Si(110), with one H on each top Si atom, etch step (*Si)(*SiH)SiF2 + H2O(g) → (*Si)SiF2(OH) + *SiH2 (H2O breaking the Si-Si chain bond; once the site has reacted with 1 HF), 1.25 nm² cell by HSE06-D3(BJ)//r2SCAN+rVV10 (remark: not checked against measurements) → adsorption energy before reaction (negative if bound) -0.20 eV, reaction energy (from the separated reactants to the product) -0.05 eV, reaction energy (from the separated reactants to the product, at the best site found) -0.33 eV
α-cristobalite SiO$_2$(101) terminated by 4.9 non-geminal single silanol groups per nm², reaction O-SiMe3* + H2O2 → O-SiMe2(OMe)* + H2O (oxidant's insertion; following O-H* + SiMe3(NMe2) → O-SiMe3* + HNMe2; the grafted Si is bonded to one O of the surface), 1.63 nm² cell by RPBE//r2SCAN+rVV10 (remark: not checked against measurements) → adsorption energy before reaction (negative if bound) -0.30 eV, reaction energy (from the separated reactants to the separated products) -3.14 eV, reaction energy (from the separated reactants to the separated products, at the best site found) -3.37 eV, reaction energy (from the separated reactants to the adsorbed products, before desorption) -3.50 eV, desorption energy of the gaseous product 0.35 eV